DFT results

* CaFeF5 (P21/c): r²SCAN+U bulk over shear modulus 1.93, longitudinal sound speed 5.44 km/s, transverse sound speed 3.01 km/s, mean sound speed 3.35 km/s, Debye temperature 412 K, minimum lattice thermal conductivity 1.1 W/(m K)
* MgSe₃Y₂ (I4/mmm): DFT (r2SCAN) (remark: metallic, and in good metals electrons carry most of the heat) bulk over shear modulus 1.64, longitudinal sound speed 5.13 km/s, transverse sound speed 2.97 km/s, mean sound speed 3.30 km/s, Debye temperature 345 K, minimum lattice thermal conductivity 0.76 W/(m K)
* CaYRh2Zn (Imm2): DFT (r2SCAN) (remark: metallic, and in good metals electrons carry most of the heat) bulk over shear modulus 2.78, longitudinal sound speed 4.62 km/s, transverse sound speed 2.28 km/s, mean sound speed 2.56 km/s, Debye temperature 282 K, minimum lattice thermal conductivity 0.70 W/(m K)
* YSc3Se6 (P21/m): DFT (r2SCAN) bulk over shear modulus 1.89, longitudinal sound speed 4.58 km/s, transverse sound speed 2.55 km/s, mean sound speed 2.84 km/s, Debye temperature 294 K, minimum lattice thermal conductivity 0.65 W/(m K)
* BCHfNi (P4/nmm): DFT (r2SCAN) (remark: metallic, and in good metals electrons carry most of the heat) bulk over shear modulus 1.93, longitudinal sound speed 6.22 km/s, transverse sound speed 3.44 km/s, mean sound speed 3.83 km/s, Debye temperature 523 K, minimum lattice thermal conductivity 1.5 W/(m K)
* P₃Pt₇Sr₂Ta (I4̄m2): DFT (r2SCAN) (remark: metallic, and in good metals electrons carry most of the heat) bulk over shear modulus 3.54, longitudinal sound speed 4.04 km/s, transverse sound speed 1.83 km/s, mean sound speed 2.06 km/s, Debye temperature 236 K, minimum lattice thermal conductivity 0.63 W/(m K)
* CrNaO₈W₂ (P2/c): r²SCAN+U bulk over shear modulus 1.95, longitudinal sound speed 5.10 km/s, transverse sound speed 2.82 km/s, mean sound speed 3.14 km/s, Debye temperature 413 K, minimum lattice thermal conductivity 1.2 W/(m K)
* Sr2Pt4Zn3Ga (P-4m2): DFT (r2SCAN) (remark: metallic, and in good metals electrons carry most of the heat) bulk over shear modulus 3.80, longitudinal sound speed 3.63 km/s, transverse sound speed 1.60 km/s, mean sound speed 1.81 km/s, Debye temperature 200 K, minimum lattice thermal conductivity 0.53 W/(m K)
* RuSc₃Si₃ (Pnma): DFT (r2SCAN) (remark: metallic, and in good metals electrons carry most of the heat) bulk over shear modulus 1.65, longitudinal sound speed 7.21 km/s, transverse sound speed 4.18 km/s, mean sound speed 4.63 km/s, Debye temperature 535 K, minimum lattice thermal conductivity 1.3 W/(m K)
* Mg₄Zr₅ (I4/mmm): DFT (r2SCAN) (remark: metallic, and in good metals electrons carry most of the heat) bulk over shear modulus 1.86, longitudinal sound speed 4.99 km/s, transverse sound speed 2.79 km/s, mean sound speed 3.11 km/s, Debye temperature 327 K, minimum lattice thermal conductivity 0.74 W/(m K)
* AgCoF₆Rh (P312): r²SCAN+U bulk over shear modulus 3.38, longitudinal sound speed 3.96 km/s, transverse sound speed 1.83 km/s, mean sound speed 2.06 km/s, Debye temperature 254 K, minimum lattice thermal conductivity 0.73 W/(m K)
* C₄H₄CuIN₂S (P1̄): r²SCAN+rVV10 bulk over shear modulus 2.17, longitudinal sound speed 3.11 km/s, transverse sound speed 1.66 km/s, mean sound speed 1.86 km/s, Debye temperature 234 K, minimum lattice thermal conductivity 0.64 W/(m K)
* Cu₃Pt₂Zn₃ (Pmmm): DFT (r2SCAN) (remark: metallic, and in good metals electrons carry most of the heat) bulk over shear modulus 2.95, longitudinal sound speed 4.51 km/s, transverse sound speed 2.18 km/s, mean sound speed 2.45 km/s, Debye temperature 309 K, minimum lattice thermal conductivity 0.89 W/(m K)
* BaCu₂O₄Sr (Amm2): DFT (r2SCAN) bulk over shear modulus 2.41, longitudinal sound speed 5.09 km/s, transverse sound speed 2.63 km/s, mean sound speed 2.94 km/s, Debye temperature 352 K, minimum lattice thermal conductivity 0.93 W/(m K)
* Ag₅InSn₂ (I4/mmm): DFT (r2SCAN) (remark: metallic, and in good metals electrons carry most of the heat) bulk over shear modulus 5.82, longitudinal sound speed 3.23 km/s, transverse sound speed 1.21 km/s, mean sound speed 1.37 km/s, Debye temperature 151 K, minimum lattice thermal conductivity 0.43 W/(m K)
* IrPtZr₂ (Amm2): DFT (r2SCAN) (remark: metallic, and in good metals electrons carry most of the heat) bulk over shear modulus 3.89, longitudinal sound speed 4.38 km/s, transverse sound speed 1.92 km/s, mean sound speed 2.16 km/s, Debye temperature 243 K, minimum lattice thermal conductivity 0.65 W/(m K)